With MVS, we obtain for tetragonal AgLaMgSi2 (space group I-4m2, #119) a density of states within about 0.4 eV of the Fermi level of 0.350 states/eV per atom.

Calculations on monoclinic Ba2Bi4HgSr2Zn (space group Cm, #8) with hybrid DFT (HSE06) (remark: doubtful: it includes the strain energy of another functional's geometry) yield an energy of mixing from BaSrZnBi2 and BaSrHgBi2 in the Cmc21 structure of 0.939 meV/atom.

With hybrid DFT (HSE06), we obtain for Ti(Si) in tetragonal SiTa2 (space group I4/mcm, #140) (1 in 8) a density of states within about 0.4 eV of the Fermi level of 0.509 states/eV per atom.

With r2SCAN+SOC, we obtain for a tetragonal AlMgPt2(110) slab (space group P4/mmm, #123) (6.1 Å film) a work function of 4.45 eV.

With DFT-LDA, we obtain for a tetragonal AlCo2W(110) slab (space group P4/mmm, #123) (7.6 Å film) a work function of 4.99 eV.

With DFT (PBEsol), we obtain for a neutral N interstitial in YIrAsO (space group P4/nmm) (32-atom cell) a density of states within about 0.4 eV of the Fermi level of 0.221 states/eV per atom.

With DFT (r2SCAN), we obtain for cubic Al2CrIr (space group Fm-3m, #225) an elastic constant C12 of 171.8 GPa, an elastic constant C44 of 146.5 GPa, a largest spin moment on one atom of 3.338 μB, a Poisson's ratio (Hill average) of 0.349, a longitudinal speed of sound in a polycrystal of 5.379 km/s and a transverse speed of sound in a polycrystal of 2.588 km/s.

With HISS, we obtain for YPt5Pd2 (space group Pbam) a density of states within about 0.4 eV of the Fermi level of 0.597 states/eV per atom.